Q: What does PET-OMAD-S+D3(BJ) (machine-learned potential) give for MgZn2S2Se [I-4m2]?
A: The atomic volume is 20.7 Å^3/atom.

Q: What does HSE06 hybrid DFT give for scheelite-type BaWO4 [I41/a] (-3% biaxial strain in the (001) plane)?
A: The calculated minimum direct band gap is 6.473 eV.

Q: What does HSE06 hybrid DFT give for trigonal SnIn₂Rh₂ [P3̄m1]?
A: The second-order elastic constant C33 is 230.7 GPa, the second-order elastic constant C44 is 57.74 GPa, the νH is 0.317, the vL (polycrystal) is 4.697 km s⁻¹, the transverse wave speed cT in a polycrystalline solid is 2.434 km s⁻¹ and the Debye characteristic temperature from elastic data is 304.1 K.

Task: estimate the r2SCAN meta-GGA result for ε-dititanium nitride (remark: without LO-TO splitting).
Answer: maximum zone-center phonon frequency (no LO-TO splitting) 643 cm^-1